optB88-vdW on rev-vdW-DF2 geometries predicts that an ordered monolayer of the sulfonic acid C4H10O3S (R-SO3H → RSO3* + ½ H2, R = butyl) on clean Mo(110) (areal density 4.77 nm⁻², 1-molecule supercell) (remark: this kind of calculation missed its lab check; such changes were mostly too negative; noisy by about 0.05 eV) has a work function change upon coating of -3.06 eV.